Computed values

Crystal, Space group, System, Theory, Remark, Result
α-quartz SiO2, P3221, "interstitial H, charge -1, atom: Si with 1 H at 1.51 Å and 4 O at 1.67 to 1.75 Å, 1.5 Å from the defect", DFT (r2SCAN), -, ground-state q_Bader(Si) 3.15 e; change in Si Bader charge relative to the perfect crystal -0.08 e
N_O defect in melt-quenched amorphous InGaZnO4 (quench rate: 3 K/ps), -, "host O site (original neighbors: Ga 1.82 Å, Zn 1.91 Å, In 2.07 Å), Fermi level: CBM, references: 1/2 N2, 1/2 O2", hybrid DFT (HSE06), "a learned potential made the glass; not checked against measurements, and a related check on crystals missed; one site in one model", energy of formation for charge state +1 5.30 eV; energy of formation for charge state -1 4.07 eV